formula, symmetry, system, functional, remark, surface energy [J/m2]
monoclinic TiSiO4, "P2_1/c, No. 14", "(001) surface, 9.5 Å slab", HISS, doubtful: it includes the strain energy of another functional's geometry, 1.30